Calculated properties

According to rev-vdW-DF2, the band of the C-O stretch of CO bonded to Ru (the higher in wavenumber of 2 such; one mode per cell) at the reacting site before the step O-Ru(C5H5)(CO)2* + H2O → O-Ru(OH)(CO)2* + CpH (earlier: RuCpEt(CO)2 binds at O-H and loses Et as C2H6) on α-cristobalite SiO2(101) slab bearing 4.9 single silanols (≡Si-OH) per square nanometer of surface (simulation cell of 1.6 nm²) (remark: such values missed their lab check in r2SCAN+rVV10) has a harmonic vibrational frequency of 2038 1/cm.